First-principles data

crystal & symmetry & system & theory & remark & result \\
\hline
YZrSnC & P-3m1 & on the lattice of ScZrSnC & HSEsol & - & density of states N(E) averaged over approximately E$_F$ ± 0.2 eV 0.279 states/eV per atom \\
Cd3Zn2STe4 & Cm & -2.4% biaxial strain in the (010) plane & Stillinger-Weber (force field) & without LO-TO splitting & highest Γ-point phonon frequency 410 cm^-1 \\
YZrPt & P4/nmm, #129 & - & LDA & - & atomic volume 22.9 Å³ per atom \\
NaInSe$_2$ & P$\bar{3}$m1, #164 & -2% biaxial strain in the (0001) plane & r²SCAN & - & elastic strain energy 7.380 meV atom⁻¹; direction-averaged in-plane stress σ$_{ip}$ (positive for tension) -2.522 GPa \\
Fe2Co3Si & P-3m1 & - & HSEsol & - & density of states N(E) averaged over approximately E$_F$ ± 0.2 eV 0.111 states/eV per atom; spin polarization near the Fermi level 100 %; Voigt–Reuss–Hill shear modulus 130.2 GPa; Young's modulus E in the Hill approximation 327.7 GPa; elastic tensor component C$_{11}$ 419.7 GPa; elastic tensor component C$_{12}$ 137.3 GPa \\
KLi$_2$SbS$_4$ & I$\bar{4}$2m, #121 & +1.5% shear strain between [110] and [001] & HISS & - & computed smallest valence-to-conduction band gap at the same k-point 3.780 eV \\
MgSiPSb & I212121 & - & BEEF-vdW & - & CBM effective mass 0.20 m0 \\
HfTi2Ag3 & P4/mmm & - & PET-OMat-S (machine-learned potential) & - & Voigt–Reuss–Hill shear modulus 35.56 GPa; Young's modulus E in the Hill approximation 95.73 GPa; elastic tensor component C$_{11}$ 124.3 GPa; elastic tensor component C$_{12}$ 83.54 GPa; elastic tensor component C$_{13}$ 95.14 GPa; elastic tensor component C$_{33}$ 147.1 GPa \\